Computed values

## TiHf2S2Se4 in No. 156
r2SCAN results
remark: doubtful: it includes the strain energy of another functional's geometry
enthalpy of formation: -1.5 eV atom⁻¹

## In5GaP4Sb2 in Pmm2
r2SCAN results
volume: 28 Å³/atom

## Nb2GeSTe in P3m1
HSE06+D3(BJ) results
remark: doubtful: it includes the strain energy of another functional's geometry
enthalpy of formation: -0.5 eV atom⁻¹

## ordered Ga0.5Al1.5NP in No. 156, biaxially strained by -0.75% in the (11-20) plane
r2SCAN results
cell length a: 3.486 Å
c-axis lattice parameter: 11.45 Å
D_calc: 3.294 g/cm³
mean NN distance: 2.054 Å
shortest Al–X distance (X in the first shell): 1.887 Å
distance from aluminum to the furthest atom in its first coordination sphere: 2.336 Å

## CrMn7 in No. 139
MACE-MPA-0 (machine-learned potential) results
elastic stiffness coefficient c44: 121.4 GPa
Poisson's ratio (Hill): 0.172
aggregate compressional wave velocity VP: 4.792 km/s
transverse wave speed cT in a polycrystalline solid: 3.017 km/s
ΘD (elastic): 441.5 K

## Y6Si2PTe3 in No. 12, biaxially strained by +2% in the (001) plane
PBEsol results
volume: 26 Å³/atom

## Mn4Fe3Ni in P-4m2
PBEsol results
remark: doubtful
volume: 11 Å³/atom

## Au2AgCsSe2 in No. 12, ordered, space group C2/m, 67% unlike pairs
r2SCAN results
cell length a: 10.18 Å
lattice parameter b: 6.515 Å
c-axis lattice parameter: 5.861 Å
D_calc: 6.800 g/cm³
mean NN distance: 2.668 Å

## CdAg4La5 in No. 123, biaxially strained by +1% in the (001) plane
vdW-DF-cx results
density of states N(E) averaged over approximately EF ± 0.2 eV: 1.152 states/eV per atom

## CoRh5 in No. 123, -1% uniaxial strain parallel to [001]
r2SCAN results
magnetization M: 0.0 Bohr magnetons per atom

## Ni2Co5Si2Ge2 in No. 156
LDA results
magnetization M: 0.0 Bohr magnetons per atom

## CrCo2Ge in Fm-3m, -3% biaxial strain in the (110) plane
MS2 results
magnetization M: 1.0 Bohr magnetons per atom